First-principles data

Task: estimate the detailed balance with unit sticking on RPBE//rev-vdW-DF2 result for Ru(dmbd)(CO)3 adsorbed on Ru(0001) (dmbd: 2,3-dimethylbutadiene) (remark: the same calculation in rev-vdW-DF2 missed its lab check on binding energies; a ligand is bound by another atom than usual; some starts fell apart, so it may be short-lived).
Answer: log10(k_des/s⁻¹) at 200 °C 10.2, log10(k_des/s⁻¹) at 300 °C 12.0 and log10(k_des/s⁻¹) at 400 °C 13.2

Task: estimate the detailed balance with unit sticking on r2SCAN+rVV10//rev-vdW-DF2 result for AlH3(N(CH3)3) on the (110) surface of molybdenum (remark: the same calculation in rev-vdW-DF2 missed its lab check on binding energies; some starts fell apart, so it may be short-lived).
Answer: log10(k_des/s⁻¹) at 200 °C -24.0, log10(k_des/s⁻¹) at 300 °C -16.8 and log10(k_des/s⁻¹) at 400 °C -11.8

Q: What does detailed balance with unit sticking on optB88-vdW//rev-vdW-DF2 give for SiI3OH surface species on an MoSi2(112) slab (tetragonal, Si-terminated) (remark: the same calculation in rev-vdW-DF2 missed its lab check on binding energies)?
A: The log10(k_des/s⁻¹) at 200 °C is 8.9, the log10(k_des/s⁻¹) at 300 °C is 10.5 and the log10(k_des/s⁻¹) at 400 °C is 11.5.